We ran SOGGA on Ni7Si in Fm-3m, No. 225 and found that its net spin moment is 0.30 μB/atom.
When V2Al5Fe in Cmmm is calculated with DFT (PBEsol), the net spin moment is 0.55 μB/atom.
We ran HSE06 hybrid DFT on Co4PtCu in Pmm2, No. 25 and found that its net spin moment is 1.47 μB/atom.
When MnCo in Cmmm, No. 65 is calculated with rev-vdW-DF2 (remark: not the ground state), the net spin moment is 0.13 μB/atom.
When Ti2Co4Al3 in P-3m1, No. 164 is calculated with HSEsol, the net spin moment is 0.56 μB/atom.
When CsNaMnH6 in F-43m is calculated with DFT-LDA, the net spin moment is 0.33 μB/atom.
We ran DD-r2SCANH on MnTiF6 in Fm-3m (-0.5% biaxial strain in the (111) plane) and found that its net spin moment is 0.62 μB/atom.
When C14H10Cl4FeO2S7 in P-1 (at 4 GPa) is calculated with r2SCAN+D3(BJ), the net spin moment is 0.13 μB/atom.
We ran DFT (PBEsol) on YCr2Ge2 in I4/mmm, No. 139 (7.5 GPa) and found that its net spin moment is 0.00 μB/atom.
When unstrained UPtIn (Fe2P type, P-62m) is measured, the saturation moment per atom is 0.0833 μB (polycrystal, 4.2 K, spontaneous moment). We ran r2SCAN meta-GGA on UPtIn in P-62m, No. 189 (+3% equibiaxial strain in (10-10)) and found that its net spin moment is 0.85 μB/atom.
We ran HISS on ScMnGe in I4/mmm, No. 139 and found that its net spin moment is 1.61 μB/atom.
When Hf2MoMn3 in R-3m, No. 166 is calculated with DFT (PBEsol), the net spin moment is 0.41 μB/atom.
When Fe2NiPdTe8 in C2/m, No. 12 (cell parameters taken from Fe2PdPtTe8) is calculated with GAM, the net spin moment is 0.22 μB/atom.
We ran vdW-DF2 on PdCo2Pt5Ni2 in P2/m, No. 10 and found that its net spin moment is 0.67 μB/atom.
When H4MnNBr3 in P6_3, No. 173 is calculated with DFT (PBEsol) (remark: not the ground state), the net spin moment is 0.56 μB/atom.
We ran r2SCAN+rVV10 on VTe2 in P6_3mc, No. 186 and found that its net spin moment is 0.43 μB/atom.
When Ag2MnCl4 in I-4 is calculated with LDA+U, the net spin moment is 0.71 μB/atom.
We ran r2SCAN meta-GGA on MnRuCoGa in R3m, No. 160 (remark: doubtful) and found that its net spin moment is 0.00 μB/atom.
We ran r2SCAN+rVV10 on Ca2MnO4 in I4/mmm (remark: not the ground state) and found that its net spin moment is 0.43 μB/atom.
When MnGe2SSe2 in Imm2, No. 44 is calculated with HSE06 hybrid DFT, the net spin moment is 0.83 μB/atom.
When CoNi3Pd2 in P3m1, No. 156 is calculated with N12, the net spin moment is 0.64 μB/atom.
We ran r2SCAN meta-GGA on Mn2Fe3Co2Pt in C2/m (+3.6% uniaxial strain along [001]) and found that its net spin moment is 2.49 μB/atom.
We ran BEEF-vdW on TiCuAgF8 in P3m1, No. 156 and found that its net spin moment is 0.05 μB/atom.
We ran HSE06 hybrid DFT on ZrPt5Co2 in I4/mmm, No. 139 (antiferromagnetic order between adjacent (110) planes) and found that its net spin moment is 0.00 μB/atom.